Compound, Symmetry, System, Functional, Remark, Result
rock-salt AlAs, Fm-3m, "Hg substituting for Al, 1 in 16", DFT-LDA, -, average DOS within approximately ±0.4 eV of the Fermi level 0.415 states/eV per atom
PbSnGeTe4, R3m, "2D sheet, 1 layer", rev-vdW-DF2, -, ΔHf -0.11 eV atom⁻¹
Pd2Si, I4/mmm, "Si(i)× center, under +1.5% of biaxial strain in the (001) plane, 24-atom cell, Si-rich", rev-vdW-DF2, doubtful: it includes the strain energy of another functional's geometry, energy of formation 1.82 eV
LaPtGe, I41md, "(110) surface, 4.5 Å film", GGA-PBE, -, average DOS within approximately ±0.2 eV of the Fermi level 0.503 states/eV per atom
TaMoN2, P-3m1, -, GGA-PBE, -, lattice parameter along the a axis 2.892 Å; lattice constant c 5.783 Å
WMoSi4, P4/mmm, "(101) surface, 8.9 Å film", PW91, -, work function φ 5.01 eV
CdZnP2S6, C2, -, PBE+D3(BJ), -, lattice parameter along the a axis 6.057 Å; b 10.49 Å; lattice constant c 6.723 Å; density 3.514 g/cm3; mean NN distance 2.159 Å; β (conventional cell) 107.2 deg
ordered Cd0.5Zn0.5Al0.5Ga1.5O4, R3m, -, DFT-LDA, -, "E_mix (ref. CdZnGa4O8 and CdZnAl4O8, both F-43m) 4.223 meV per atom"
ordered Hf0.5Zr0.5S2, P2/m, "2D sheet, 2 layers", DFT-LDA, -, electron affinity 5.61 eV
LuOBiS2, P4/nmm, "2D sheet, 2 layers", r2SCAN+D3(BJ), -, mean NN distance 2.438 Å; separation of the outermost nuclei along the surface normal 24.93 Å; avg. interlayer spacing 13.94 Å
L12 PtNi3, Pm-3m, "(111) surface, 4.2 Å film", DFT-LDA, doubtful: it includes the strain energy of another functional's geometry, E_surf 2.57 J/m2
LaTaO4(010), P2/c, 17.0 Å film, r²SCAN, -, E_surf 0.71 J/m2